At the GGA-PBE level, CuAu-ordered InGaSb2 shows a density of 5.351 g/cm³, a mean distance to the nearest neighbour of 2.754 Å, a mean distance from In to its 4 nearest neighbours of 2.848 Å and a mean distance from Ga to its 4 nearest neighbours of 2.722 Å. According to r²SCAN, monoclinic MoRu2IrO8 [Pm] has a density of 7.963 g/cm³, a mean distance to the nearest neighbour of 1.943 Å, a lattice constant a of 4.535 Å, a lattice constant b of 3.138 Å, a lattice constant c of 9.061 Å and a β of the conventional cell of 90.35 °. At the PBE+D3(BJ) level, In2AlGaS2Se2 [Pm] shows a density of 4.510 g/cm³, a mean distance to the nearest neighbour of 2.476 Å, a lattice constant a of 6.599 Å, a lattice constant b of 3.806 Å, a lattice constant c of 16.08 Å and a β of the conventional cell of 90.00 °. At the GGA-PBEsol level, ZnNiIn4O8 [F-43m] shows a density of 6.663 g/cm³, a mean distance to the nearest neighbour of 2.053 Å, a lattice constant a of 8.917 Å, a mean distance from Zn to its 4 nearest neighbours of 2.019 Å and a mean distance from Ni to its 4 nearest neighbours of 1.985 Å.